| formula | system | method | mean Fe-C bond length [Å] | shortest intermolecular C-C contact [Å] | shortest intermolecular F-H contact [Å] | shortest intermolecular F-C contact [Å] | shortest intermolecular Fe-F contact [Å] |
|---|---|---|---|---|---|---|---|
| solid Fe(C5F5)(C5H5) (C5F5 has SMILES Fc1c(F)c(F)[c-](F)c1F) | molecular crystal, space group P21/m, Z = 2 in the primitive cell | rev-vdW-DF2 | 2.024 | 3.35 | 2.51 | 3.12 | 4.03 |